Computed values

1. CH<sub>3</sub>C(CH<sub>2</sub>)CH<sub>2</sub>* → CH<sub>3</sub>C(CH)CH<sub>2</sub>* + H* on W(110): r2SCAN+rVV10//rev-vdW-DF2 (remark: not checked against measurements) reaction energy with each species adsorbed separately -0.56 eV
2. reaction RuCp2* → Ru(cyclo[CCHCHCHCH])(Cp)* + H* on Ru(10-11): r2SCAN+rVV10//rev-vdW-DF2 (remark: this method puts whole depositions too far uphill) reaction energy with each species adsorbed separately -3.18 eV